r2SCAN predicts that BaTaF7 (space group Pa-3) has a bulk modulus of 52 GPa. r2SCAN predicts that BaIrTeO6 (space group P312) has an electron occupation of the 5p subshell per tellurium atom of 1.3, a mean energy of the filled tellurium 5p states measured from the valence band edge of -6.74 eV, an electron occupation of the 2p subshell per oxygen atom of 5.0 and a mean energy of the filled oxygen 2p states measured from the valence band edge of -4.11 eV. r2SCAN+rVV10 predicts that KYNb6Br18 (space group R3) has a mean K Bader volume of 23.4 Å^3, a mean Y Bader volume of 14.9 Å^3, a mean Nb Bader volume of 14.7 Å^3 and a mean Br Bader volume of 32.6 Å^3. r2SCAN predicts that BKNa$_2$O$_3$ (space group Pmmn, #59) has an electron effective mass along the b axis of 0.45 m_e, a conduction-band effective mass along c of 0.54 m_e and a m$_e$*[100] of 0.59 m_e. HSE06 gives BiLa$_5$S$_4$ (space group I4/mmm, #139) a computed band-gap energy of 0.00 eV. r2SCAN+rVV10 gives TlPbNdBr6 (space group P-31c) a m$_h$ (∥ ab) of 0.89 m_e and a hole effective mass along c of 1.3 m_e. r2SCAN predicts that AlCuPdZr (space group P$\bar{6}$m2, #187) has a real part of the dielectric constant at a wavelength of 633 nm of 6.7 and an imaginary part of the dielectric function at 633 nm of 18. r2SCAN gives F$_2$ORu (space group P2$_1$/c, #14) an EFG V$_{zz}$ (Ru) of 10.3 ×10²¹ V/m², an EFG asymmetry (Ru) of 0.68, a size of the Ru NMR quadrupolar coupling C$_Q$ of 115 MHz, a highest nuclear quadrupole resonance frequency of ruthenium of 31.9 MHz, an EFG V$_{zz}$ (O) of 6.47 ×10²¹ V/m² and an EFG asymmetry (O) of 0.54. r2SCAN predicts that HPbY (space group P$\bar{6}$m2, #187) has a mean Y Bader volume of 16.2 Å^3, a mean Pb Bader volume of 36.0 Å^3 and a mean H Bader volume of 8.4 Å^3. r2SCAN gives Ti2Al4C5 (space group R-3m) a reflectance trough wavelength of 460 nm and a reflectance at the local minimum of the reflection spectrum of 26 %. r2SCAN+rVV10 gives C$_{30}$H$_{30}$Er$_2$N$_2$O$_{16}$ (space group P$\bar{1}$, #2) a mean N Bader volume of 11.3 Å^3, a mean H Bader volume of 5.6 Å^3, a mean Er Bader volume of 12.1 Å^3, a mean C Bader volume of 9.2 Å^3 and a mean O Bader volume of 15.7 Å^3. r2SCAN predicts that RbGa(SeO4)2 (space group P-3) has a NN Se–O separation of 1.62 Å, a NN Ga–O separation of 1.96 Å and a NN Rb–O separation of 3.02 Å. r2SCAN+U shifted to the HSE06 gap gives Br$_6$KRbU (space group P$\bar{3}$1c, #163) a direct-transition absorption onset at α = 1 × 10⁴ cm⁻¹ of 4.00 eV, a computed absorption threshold measured from the band-gap energy of 0.82 eV, a direct-transition absorption onset at α = 10 × 10⁴ cm⁻¹ of 4.16 eV, a direct-transition absorption coefficient α(589 nm) of 0.00 per μm and a η$_{max}$ of an ideal 0.5 μm thick solar cell (direct transitions only) of 0.3 %. r2SCAN+rVV10 shifted to the HSE06 gap gives C$_3$H$_6$N$_4$O$_3$ (space group C2/c, #15) an index of refraction at 41° to the a-axis for a wavelength of 589 nm of 1.48, a refractive index for 589 nm light polarised parallel to the b-axis of 1.81 and a n(589 nm) at 43° from c of 1.83. r2SCAN predicts that NiPTa (space group P2$_1$/m, #11) has a density of states at the Fermi energy including spin-orbit interaction of 0.49 per eV per atom and a cohesive energy including spin-orbit coupling of 5.90 eV atom⁻¹. r2SCAN+U+rVV10 gives Cl$_6$Cr$_2$Cs (space group P$\bar{3}$1m, #162) an effective density of states in the valence band at room temperature of 7.2e+20 per cm³, a separation of the two highest valence bands in the VBM spin channel of 1.77 eV and an energy distance to the opposite-spin VBM of 2.84 eV. r2SCAN predicts that ScHfPt4Si2 (space group Amm2) has a formation energy of -1.16 eV atom⁻¹. r2SCAN+rVV10 predicts that Ba$_8$PtRh$_3$ (space group R$\bar{3}$m, #166) has an ε″ (interband, 0.5 eV) of 7.4, an ε″ (interband, 0.75 eV) of 13, an ε″ (interband, 1 eV) of 16, an ε″ (interband, 1.25 eV) of 13, an ε″ (interband, 1.5 eV) of 13 and an ε″ (interband, 2 eV) of 11. r2SCAN+U gives As$_2$Ni$_2$O$_8$Sr (space group R$\bar{3}$, #148) an effective mass of electrons of 0.42 m_e. r2SCAN predicts that C15b GdMgNi$_4$ has a computed band-gap energy of 0.00 eV. r2SCAN+rVV10 gives rock-salt lead monoselenide (space group Fm$\bar{3}$m, #225) a shear modulus of 30.6 GPa, an E of 77.3 GPa, a Poisson's ratio of 0.26, a volumetric mass density of 8.22 g/cc, a bulk modulus of 54.6 GPa and an elastic anisotropy index Aᵁ of 2.2. Experimentally, it has a shear modulus of 25.9 GPa (clausthalite), a Young's modulus of 64.3 GPa (polycrystal, PECS sintered, resonant ultrasound spectroscopy), a Poisson's ratio of 0.29 (300 K, from measured sound speeds, ultrasonic pulse-echo), a density of 8.26 g/cm³ (rock salt) and a bulk modulus of 54 GPa (clausthalite). r2SCAN+U+rVV10 gives vivianite (Fe$_3$(PO$_4$)$_2$·8H$_2$O) a net magnetization of 0.16 T. r2SCAN predicts that Y2Pt2Bi (space group P4/mbm) has a R(450 nm) of 52 %, a R(550 nm) of 60 %, a R(633 nm) of 64 % and a R(650 nm) of 64 %. r2SCAN predicts that AgBiF$_6$Pd (space group P4$_2$nm, #102) has a computed band-gap energy of 1.50 eV. r2SCAN+rVV10 gives K2PuBr2Cl4 (space group C2/m) a magnetic moment at the Pu site of 3.87 μB and a magnetic moment at the Br site of -0.03 μB. HSE06 gives CrPSeS3 (space group C2/m) a computed minimum direct energy gap of 2.16 eV. r2SCAN gives LaCu5Zn7 (space group Imm2) a formation energy of -0.18 eV atom⁻¹. r2SCAN gives Ni$_4$Sb$_{12}$Sr (space group Im$\bar{3}$, #204) a bare conduction-electron plasma energy E$_p$ of 3.73 eV, a lowest plasmon energy of 15.55 eV, a solar absorptance α$_s$ (opaque) of 38 %, a luminous transmittance T$_{lum}$ for a 10 nm thin film of 18 % and a mean imaginary dielectric constant ε₂ due to interband transitions at wavelengths of 800 to 2500 nm of 40. r2SCAN+rVV10 gives C14H11ClN4O2S (space group P-1) an EFG V$_{zz}$ (S) of 6.11 ×10²¹ V/m², an EFG asymmetry (S) of 0.31, a size of the S NMR quadrupolar coupling C$_Q$ of 10.3 MHz, a highest nuclear quadrupole resonance frequency of sulfur of 5.21 MHz, an EFG V$_{zz}$ (Cl) of 35.5 ×10²¹ V/m² and an EFG asymmetry (Cl) of 0.15. r2SCAN+U gives Ge$_2$LiMoO$_6$ (space group C2/c, #15) an electron occupation of the 2p subshell per oxygen atom of 5.0 and a mean energy of the filled oxygen 2p states measured from the valence band edge of -3.85 eV. r2SCAN+rVV10 predicts that Cs3MnZr7Cl20 (space group R-3c) has an EFG V$_{zz}$ (Cs) of -2.24 ×10²¹ V/m², an EFG asymmetry (Cs) of 0.73, a size of the Cs NMR quadrupolar coupling C$_Q$ of 0.186 MHz, a highest nuclear quadrupole resonance frequency of cesium of 0.038 MHz, an EFG V$_{zz}$ (Mn) of 0.20 ×10²¹ V/m² and an EFG asymmetry (Mn) of 0.00. r2SCAN+U gives Cd2MnPaO6 (space group P-1) a separation of the two highest valence bands in the VBM spin channel of 0.90 eV.